{"compound": "bare Si(001)-(2×1) surface, biaxial strain +1.5%", "system": "reaction SiH3CH3(g) → SiH2CH3* + H* (dissociative adsorption) at the two atoms of one dimer (bare Si and bare Si), A = 2.44 nm² per surface cell", "method": "transition-state theory on rev-vdW-DF2//r²SCAN+rVV10", "remark": "r2SCAN+rVV10 missed its lab check on barriers", "log10 k (s⁻¹) for barrier crossing from the adsorbed state, 800 °C": 10.8, "log10 k (s⁻¹) for barrier crossing from the adsorbed state, 1000 °C": 11.0}
{"compound": "low-cristobalite SiO2(101) with 4.9 single silanol groups per square nanometre", "system": "reaction O-Zr(C5H5)(NMe2)2* + H2O + H2O → O-Zr(C5H5)(NMe2)(OH)* + HNMe2 + H2O (co-reactant's ligand exchange; following O-H* + ZrCp(NMe2)3 → O-Zr(C5H5)(NMe2)2* + HNMe2; the grafted Zr is bonded to one O of the surface), A = 1.63 nm² per surface cell", "method": "transition-state theory on RPBE//r²SCAN+rVV10", "remark": "r2SCAN+rVV10 missed its lab check on barriers; a higher saddle may lie on the way; the products lie above the transition state", "log10 k (s⁻¹) for barrier crossing from the adsorbed state, 100 °C": 0.9, "log10 k (s⁻¹) for barrier crossing from the adsorbed state, 200 °C": 3.5, "log10 k (s⁻¹) for barrier crossing from the adsorbed state, 300 °C": 5.2, "log10 k (s⁻¹) for barrier crossing from the adsorbed state, 400 °C": 6.4}
{"compound": "otherwise clean (2×1)-Si(001) with a lone Ge atom right below the active site", "system": "reaction SiH2* → SiH* + H* (decomposition of an adsorbed fragment; the group's H moves to a surface Si atom that is two bonds from its site) bridging the two atoms of one dimer (Si and Si), A = 2.36 nm² per surface cell", "method": "transition-state theory on r²SCAN+rVV10", "remark": "this method missed its lab check on barriers; the path was followed in a higher electronic state", "base-10 logarithm of the barrier-crossing rate constant in s⁻¹ at 400 °C": 5.5, "base-10 logarithm of the barrier-crossing rate constant in s⁻¹ at 600 °C": 7.2, "base-10 logarithm of the barrier-crossing rate constant in s⁻¹ at 800 °C": 8.3, "base-10 logarithm of the barrier-crossing rate constant in s⁻¹ at 1000 °C": 9.1}
{"compound": "4H-SiC(0001), with one OH on each top Si atom", "system": "etch step (*C)3Si(OH) + HF(g) + HF(g) → (*C)3SiF + HF(g) + H2O(g) (HF replacing OH, with a second HF as the proton's relay), 0.98 nm² cell", "method": "transition-state theory on ωB97M-V//r²SCAN+rVV10 with a CCSD(T) cluster correction", "remark": "r2SCAN+rVV10 missed its lab check on barriers; on the hexagonally stacked one of this polytype's two terraces", "log10 k (k in s⁻¹) at 25 °C, starting from the adsorbed state": -24.4, "log10 k (k in s⁻¹) at 250 °C, starting from the adsorbed state": -9.1, "log10 k (k in s⁻¹) at 600 °C, starting from the adsorbed state": -1.1}
{"compound": "Ge(100)(2×1) with two H atoms per dimer (one on each Ge)", "system": "etch step (*Ge)2(*GeH)GeH + HF(g) + H2O(g) → (*Ge)2(*GeH)GeF + H2(g) + H2O(g) (HF replacing H, with H2O as the proton's relay), simulation cell of 1.28 nm²", "method": "transition-state theory on HSE06-D3(BJ)//r²SCAN+rVV10", "remark": "r2SCAN+rVV10 missed its lab check on barriers", "log₁₀ of the surface reaction rate constant k (s⁻¹) from the adsorbed state at 25 °C": -13.2, "log₁₀ of the surface reaction rate constant k (s⁻¹) from the adsorbed state at 250 °C": -2.3, "log₁₀ of the surface reaction rate constant k (s⁻¹) from the adsorbed state at 600 °C": 3.4}